formula & space group & theory & result \\
\hline
kesterite Ag₂ZnGeS₄ & I4̄ & HSE06 with spin-orbit coupling where it matters, at 300 K & conduction-band DOS effective mass from HSE06 0.20 m_e \\
Ta$_2$Ni$_3$S$_8$ & Pbam & r²SCAN & volumetric mass density 5.37 g/cm^3; formation energy with respect to competing phases -33 meV atom⁻¹; cohesive energy per atom 4.99 eV atom⁻¹ \\
Mn$_6$Fe$_7$ & C2/m & r²SCAN & volumetric mass density 7.38 g/cm^3; formation energy with respect to competing phases 100 meV atom⁻¹; cohesive energy per atom 3.90 eV atom⁻¹; N(E$_F$) 0.66 per eV per atom \\
Mg$_2$SeS & P$\bar{4}$m2 & Boltzmann equation in r²SCAN+rVV10 & fractional contribution of intermode tunnelling to κ$_{ph}$ at room temperature from the phonon Boltzmann equation in r2SCAN 0.39 %; r2SCAN Boltzmann-transport lattice thermal conductivity anisotropy (highest/lowest direction) at room temperature 1.28; lattice thermal conductivity along the least conductive direction at room temperature (BTE, r2SCAN) 16.52 W m-1 K-1; mean phonon Γ/ω at room temperature (r2SCAN BTE) 0.73 %; directionally averaged lattice thermal conductivity κ$_L$ at room temperature from the r2SCAN phonon BTE 19.60 W m-1 K-1 \\